First-principles data

V<sub>3</sub>TaN<sub>4</sub> in #35 by optPBE-vdW → DOS near E<sub>F</sub> (about ±0.2 eV) 0.128 states/eV per atom